non-crystalline In–Ga–Zn oxide with [In]:[Ga]:[Zn] = 1:1:2, In atom (neighbours O at 2.06, 2.08, 2.19 and 2.26 Å; H at 1.81 Å; nearest metal Zn at 2.85 Å; 1.81 Å from the defect) at an O vacancy holding two H (charge +1; as two H on metals; the missing O was bonded to 1 In and 3 Zn; nearest metals Zn at 1.8 Å, Zn at 2.1 Å, In at 2.1 Å, Zn at 2.6 Å and Zn at 3.5 Å)
functional: LAK on r²SCAN geometries
remark: a learned potential made the glass; the isotropic part lacks core polarization; this form is never the stable one in HSE06
¹¹⁵In Fermi contact hyperfine coupling: 278 MHz
principal ¹¹⁵In hyperfine coupling constant of least magnitude: 248 MHz
principal hyperfine parameter A_ii of ¹¹⁵In (second largest in magnitude): 253 MHz
principal value of A(¹¹⁵In) with the largest magnitude: 333 MHz

Hf0.5Zr0.5O2 (polar orthorhombic, Pca2_1) co-doped with La on 6.25% and Ti on 3.12% of cation sites, with charge-compensating vacancies on 1.56% of the O sublattice, fully relaxed, single Zr15Hf14La2TiO63 SQS
functional: r²SCAN
remark: not checked against measurements
B_H: 179 GPa
shear modulus (Voigt–Reuss–Hill average): 94 GPa

amorphous InGaO_x (In/Ga = 1/2), O atom (bonded to 1 In and 3 Ga at 1.86 to 2.28 Å), defect-free quenched configuration #1
functional: r²SCAN
remark: such values missed their lab check; a learned potential made the glass
¹⁷O quadrupolar coupling constant C_Q: -3.76 MHz
EFG asymmetry parameter η: 0.61

hydroxylated (0001) surface of wurtzite ZnO with 5.6 bridging OH groups per nm², O atom (in CH4InO; bonded to H and In, and to Zn of the surface) of the adsorbed product of the step O-InMe2* + H2O → O-InMe(OH)* + CH4 (earlier: InMe3 binds at O-H and loses Me as CH4), 0.92 nm⁻² coverage
functional: r²SCAN ΔSCF on r²SCAN+rVV10 geometries
remark: not checked against measurements; the slab has an unscreened polarization field; the product may have lower forms
O 1s CLS relative to O coordinated to 2 H in an isolated H2O molecule: -5.18 eV
initial-state term of ΔE_B(O 1s) relative to O attached to 2 H in H2O gas: -1.66 eV
final-state component ΔE_final of the O 1s shift from O bonded to 2 H in H2O gas: -3.52 eV

TaN [P-6m2], WC-type structure, under a constant hydrostatic tension of 2 GPa, in shear on (0001) along [1-100], other stresses relaxed, stress and strain counted from the hydrostatic state
functional: r²SCAN
shear component of the Cauchy stress at an imposed shear strain of 15.8%: 28.2 GPa
shear component of the Cauchy stress at an imposed shear strain of 17.5%: 27.7 GPa
shear component of the Cauchy stress at an imposed shear strain of 21%: 25.2 GPa

gas-phase dissociative ionization e⁻ + Mg(NEt2)(OH) → Mg(NEt2)⁺ (rearranged) + OH + 2 e⁻
functional: ωB97M-V//ωB97X-D3(BJ)
remark: not checked against measurements
0 K thermochemical threshold energy: 11.24 eV

indium at the Σ9 (221)[1-10] symmetric tilt grain boundary in fcc copper, one segregated atom for every 0.77 nm² of boundary
functional: RPBE
remark: only its sign in r2SCAN was checked against measurements
Rice-Wang ΔW_sep per solute, most favorable free-surface site on either side of the fracture (< 0 embrittling): -0.78 eV

amorphous Ga2O3, O atom (bonded to 3 Ga; 2.50 Å from the defect) at an O vacancy (charge +2; the missing O was bonded to 3 Ga; nearest metals Ga at 1.8 Å, Ga at 2.2 Å, Ga at 2.4 Å, Ga at 2.4 Å and Ga at 3.2 Å)
functional: LAK on r²SCAN geometries
remark: such values missed their lab check; a learned potential made the glass; includes a lasting rearrangement of the glass
¹⁷O quadrupolar coupling constant C_Q: 4.36 MHz

SiBrCl3 on Si-terminated Mo3Si(110)
functional: detailed balance with unit sticking on rev-vdW-DF2
remark: this method missed its lab check on binding energies; an adsorbed state has a lower form, perhaps behind a barrier
log₁₀ of the desorption rate coefficient in s⁻¹ at 200 °C: 11.7
log₁₀ of the desorption rate coefficient in s⁻¹ at 300 °C: 12.4
log₁₀ of the desorption rate coefficient in s⁻¹ at 400 °C: 12.9

bare W(110), reaction SiH2(NEt2)2 → SiH(NEt2)2* + H* (SiH2(NEt2)2 = bis(diethylamino)silane) at a full inhibitor layer of aniline (bound by aniline → C6H6N* + ½ H2; 2.0 per nm²), less one molecule per cell,, 1.48 nm² cell
functional: r²SCAN+rVV10
q_B(reacting W, TS) from Bader charge analysis: 0.13 e
q_B(reacting Si, TS) from Bader charge analysis: 1.81 e
q_B(reacting H, TS) from Bader charge analysis: -0.38 e

bare Co(0001), surface Co atom (bonded to 9 Co, and to Cl and Hf of the adsorbate; 0.1 Å above the adsorbate-free surface's top heavy atom) beside the adsorbed product of the step HfCl4 → HfCl3* + Cl*, coverage 1.19 per nm²
functional: r²SCAN+rVV10
remark: the product may have lower forms
length of the shortest cobalt–cobalt bond: 2.46 Å
upper end of the Co–Co bond-length range: 2.51 Å
cobalt–chlorine bond distance to the adsorbate: 2.62 Å
cobalt–hafnium bond distance to the adsorbate: 3.13 Å

GaN, V_N-Sc_Ga, total magnetic moment 1 μB for q = +2 and 0 μB for q = +1
functional: DD-r²SCAN
generalised configuration coordinate offset ΔQ between the +2 and +1 charge states: 3.57 amu^½ Å
maximum atomic displacement between charge states +2 and +1: 0.27 Å

diamond cubic Si [Fd-3m], interstitial Mn, in its lowest form at each charge
functional: DD-r²SCAN
(1+/0) defect level above the top of the valence band: 0.79 eV
pressure coefficient of the (+1/0) charge transition level with respect to the valence band edge: -23 meV/GPa
pressure coefficient of E_C − ε(+1/0): 6 meV/GPa
lab value: Si (Fd-3m): defect level above the valence band 0.75 eV (for Mn, donor (0/+), interstitial)

the gas-phase reaction Sn(NEtMe)4 → Sn(NHMe)(NEtMe)3 + C2H4
functional: ωB97M-V//PBE0-D3(BJ)
remark: not checked against measurements
ΔH‡ (298 K), one step: 264.6 kJ mol⁻¹
one-step activation free energy at 298 K and 1 bar: 264 kJ mol⁻¹
one-step activation free energy at 500 K and 1 bar: 264 kJ mol⁻¹
one-step activation free energy at 700 K and 1 bar: 264 kJ mol⁻¹

amorphous InGaZnO4 of low density (5.24 g/cm³), O atom (bonded to 2 In and 1 Zn; 2.92 Å from the defect) at interstitial H (charge -1; as a hydroxyl; nearest metals Zn at 2.5 Å, In at 2.7 Å, In at 2.9 Å, Zn at 3.0 Å and In at 3.4 Å)
functional: r²SCAN
remark: such values missed their lab check; a learned potential made the glass; the structure isn't a minimum in HSE06; it may ionize in a larger cell; metals trap two of the electrons, and in HSE06 such forms are almost never as stable as charge +1
¹⁷O quadrupolar coupling constant C_Q: 4.76 MHz
EFG asymmetry parameter η: 0.66

anatase TiO2 [I41/amd], Fe on Ti's site, charge +1, spin 3/2, about D2d symmetry, nucleus: O with 1 Fe at 1.86 Å and 2 Ti at 2.01 to 2.02 Å, 1.86 Å from the atom with the most spin, mean of 4 alike
functional: r²SCAN on HSE06 geometries
remark: a lower, rearranged state exists; in a test radical the isotropic part was over 25% off the all-electron value
a_iso(¹⁷O): -5.80 MHz
anisotropic part b of the ¹⁷O hyperfine interaction (A∥ = a_iso + 2b): 4.29 MHz

Al2O3/Al0.25Ga0.75N(0001) interface, Al atom (bonded to 3 O at 1.71 to 2.20 Å and 1 N at 1.90 Å; 2.5 Å from the defect's centre; 1.0 Å into the amorphous Al2O3 from the interface at the N face (000-1) of Al0.25Ga0.75N) at an O vacancy (charge +2; 1.1 Å into the amorphous Al2O3 from the interface at the N face (000-1) of Al0.25Ga0.75N) in a stack
functional: r²SCAN ΔSCF on HSE06 geometries
remark: atoms' shifts narrowly missed their lab check; one small model of the interface; the glass has partly ordered; includes a wider rearrangement of the stack; the frozen core made Al's shifts 12% off in test molecules; includes this model's interface dipole; not converged with the cell's size
ΔBE(Al 2p) vs. the interior average of defect-free Al0.25Ga0.75N: 2.52 eV

Pt_Co in CoSi(100) (Co/Si-terminated, site depth 3.0 Å)
functional: BEEF-vdW on rescaled rev-vdW-DF2 geometries
remark: the same calculation in rev-vdW-DF2 missed its lab check on pure metals; the clean slab may be magnetic
Pt-on-Co substitutional formation energy E_form with chemical potentials from the elemental solids (Co ferromagnetic): 0.55 eV

gaseous SnH2(NHMe2), name: (dimethylamine)dihydridotin
functional: CCSD(T)//ωB97X-D3(BJ)
remark: not checked against measurements
IE_v: 7.64 eV
AIE: 7.13 eV
EA_ad (anion is a loosely bound fragment complex): 0.42 eV
VDE of the anionic complex of weakly interacting fragments: 1.43 eV

one Cl atom replacing one O atom in amorphous In-Ga-Zn oxide (In:Ga:Zn atomic ratio 3:1:1), on O site, pre-defect bond distances to Ga/In/In = 1.83/2.07/2.20 Å, E_C − E_F = 0, w.r.t. ½Cl2 and ½O2
functional: HSE06
remark: a learned potential made the glass; not checked against measurements; one site in one model
ΔE_f (charge +1): 1.60 eV

initially bare Al(100), after adsorbing 12.6 O per nm², 1.27 nm² cell
functional: RPBE//r²SCAN+rVV10
remark: a rebuilt layer, which a real surface needn't reach; r2SCAN+rVV10 missed its lab check on level shifts
work function Φ: 3.73 eV
ΔΦ relative to the unmodified surface: -0.51 eV

gas-phase formation of SiH2ClSiCl3 and SiCl4 from SiH2Cl2 and Si2Cl6 by silylation
functional: transition-state theory with Eckart tunneling on CCSD(T)//ωB97X-D3(BJ)
remark: not checked against measurements
decadic logarithm of the reaction rate constant in cm³ per molecule per second at 100 °C in the high-pressure limit: -55.0
decadic logarithm of the reaction rate constant in cm³ per molecule per second at 200 °C in the high-pressure limit: -46.6
decadic logarithm of the reaction rate constant in cm³ per molecule per second at 300 °C in the high-pressure limit: -41.1
decadic logarithm of the reaction rate constant in cm³ per molecule per second at 400 °C in the high-pressure limit: -37.1

Ag [Fm-3m], free-standing (111) nanofilm (thickness 0.95 nm), 4-monolayer film, J ∥ [1-21], 300 K
functional: r²SCAN
remark: not checked against measurements
ballistic conductance per unit width: 10.9 G₀/nm
ballistic conductance per unit cross-sectional area: 0.892 ×10¹⁵ S/m²
ballistic conductance per unit area normalised by its bulk value: 1.03
conductivity normalised by its bulk value at the same constant τ: 0.998

inward diffusion of O at the Ta(110) surface, 1.6 O atoms/nm², from its most stable site on the surface to that up to 2.15 Å deep
functional: BEEF-vdW + harmonic transition-state theory on rescaled rev-vdW-DF2 geometries and vibrations
log10 k (k in s⁻¹) at 200 °C: -10.1
log10 k (k in s⁻¹) at 300 °C: -6.1
log10 k (k in s⁻¹) at 400 °C: -3.3

Nb [Im-3m], diffusion of interstitial nitrogen
functional: r²SCAN + harmonic transition-state theory
remark: this method missed its lab check on diffusivities
log10 of the diffusion coefficient in m²/s at 100 °C: -26.2
log10 of the diffusion coefficient in m²/s at 400 °C: -17.5
log10 of the diffusion coefficient in m²/s at 800 °C: -13.4
diffusion activation energy Q (from the slope of the Arrhenius plot at 400 °C): 1.45 eV
log10 D_0 (D_0 in m²/s, T = 400 °C): -6.6

HF-mediated Y–O bond scission in the Y2O3 model cluster Y(OH)F(H2O)-OY(OH)2(H2O) in water, with 3 extra explicit water molecules and 1 M etchant, route where the new group first attaches to the metal
functional: ωB97M-V/SMD//B3LYP-D4
remark: this method missed its lab check; includes the metal's uptake of water; the metal may hold too few waters; forms with a further bridge, which can be much lower, were left out
electronic energy of the product complex relative to the isolated reactants: -173.2 kJ mol⁻¹

adsorbed SiI2 on the silicon-terminated (210) surface of TiSi (indexed with b < c < a)
functional: RPBE//rev-vdW-DF2
remark: the same calculation in rev-vdW-DF2 missed its lab check on binding energies; a bond is so stretched that an adsorbate may be little more than its pieces
ΔG of adsorption at 200 °C and a pressure of 10 Pa, harmonic adsorbate model: -0.39 eV
ΔG of adsorption at 300 °C and a pressure of 10 Pa, harmonic adsorbate model: -0.12 eV
ΔG of adsorption at 400 °C and a pressure of 10 Pa, harmonic adsorbate model: 0.14 eV

noncrystalline Al2O3 having OH at an areal density of 7.2 per nm², plus the surface species produced by Ru(dmbd)(CO)3 → Ru(dmbd)(CO)2* + CO, H2 adsorbed, surface cell area 1.11 nm²
functional: transition-state theory on rev-vdW-DF2//r²SCAN+rVV10
remark: not checked against measurements; one patch of a glass that a learned potential made; the slab has a lower form
activation energy of non-dissociative desorption at 250 °C (Arrhenius): 0.02 eV
150 °C rate constant for desorption as the intact molecule, as log10(k/s⁻¹): 12.3
250 °C rate constant for desorption as the intact molecule, as log10(k/s⁻¹): 12.4
350 °C rate constant for desorption as the intact molecule, as log10(k/s⁻¹): 12.4
450 °C rate constant for desorption as the intact molecule, as log10(k/s⁻¹): 12.4

rutile-structured TiO2 with B-for-Ti and F-for-O substitutions (1 and 1, respectively, per 8-f.u. supercell), most stable of the configurations tested, unstressed P1 structure, axes as in ideal rutile with a ≤ b
functional: LDA
remark: not checked against measurements; the cell is polar, so this may be a frozen ferroelectric's response; undoped rutile TiO2 comes out much too soft; includes local shifts around the defects
ionic contribution to the polarization based on formal charges: 28.6 μC/cm2

gas-phase reaction Si(NMe2)3(NEt2) → Si(NMe2)2(NEt2) + NMe2
functional: ωB97M(2)//PBE0-D3(BJ)
remark: not checked against measurements
bond dissociation enthalpy at 298 K: 419.0 kJ mol⁻¹

amorphous In-Ga-Zn oxide (In:Ga:Zn = 2:1:3), O atom (bonded to 1 In, 1 Ga and 2 Zn; 2.83 Å from the defect) at an O vacancy (charge 0; the missing O was bonded to 1 In, 2 Ga and 1 Zn; nearest metals Ga at 1.5 Å, In at 1.9 Å, Zn at 2.0 Å, Ga at 2.4 Å and In at 3.2 Å)
functional: LAK on r²SCAN geometries
remark: such values missed their lab check; a learned potential made the glass
¹⁷O quadrupolar coupling constant C_Q: 1.86 MHz

amidine formation on Rh(111) via Me-amd(ad) + CH3OH(ad) → HMe-amd(ad) + CH3O(ad), HMe-amd: N,N'-dimethylacetamidine, Me-amd: N,N'-dimethylacetamidinate
functional: r²SCAN+rVV10//rev-vdW-DF2
remark: not checked against measurements; the slab's lower magnetic state isn't used
reaction energy E_rxn, non-interacting separate adsorbates: -0.22 eV